r2SCAN + T-matrix and Boltzmann transport run on beta-silicon carbide, Al_i defect, q = +3, defect density 1×10²⁰ cm⁻³, without phonon-carrier scattering (remark: this method missed its lab check on dopants that give free carriers; the defect's scattering is probably a little low) finished: average inverse relaxation time for phonon-defect scattering at 2 THz (force-constant change ΔK only) = 0.070 ns⁻¹, average inverse relaxation time for phonon-defect scattering at 3 THz (force-constant change ΔK only) = 0.41 ns⁻¹, average inverse relaxation time for phonon-defect scattering at 4 THz (force-constant change ΔK only) = 1.5 ns⁻¹, average inverse relaxation time for phonon-defect scattering at 6 THz (force-constant change ΔK only) = 9.9 ns⁻¹, average inverse relaxation time for phonon-defect scattering at 8 THz (force-constant change ΔK only) = 69 ns⁻¹, average inverse relaxation time for phonon-defect scattering at 12 THz (force-constant change ΔK only) = 190 ns⁻¹
r2SCAN + T-matrix and Boltzmann transport run on wurtzite BeO [P63mc], P on O's site, neutral, 1 unpaired electron, 1e20 defects/cm³ (remark: this method missed its lab check; leaves out scattering by the defect's spin or reorientation; the change in the bonds probably reaches beyond the atoms calculated) finished: average inverse relaxation time for phonon-defect scattering at 3 THz (force-constant change ΔK only) = 14 ns⁻¹, average inverse relaxation time for phonon-defect scattering at 4 THz (force-constant change ΔK only) = 73 ns⁻¹, average inverse relaxation time for phonon-defect scattering at 6 THz (force-constant change ΔK only) = 210 ns⁻¹, average inverse relaxation time for phonon-defect scattering at 8 THz (force-constant change ΔK only) = 170 ns⁻¹, average inverse relaxation time for phonon-defect scattering at 12 THz (force-constant change ΔK only) = 130 ns⁻¹, average inverse relaxation time for phonon-defect scattering at 16 THz (force-constant change ΔK only) = 130 ns⁻¹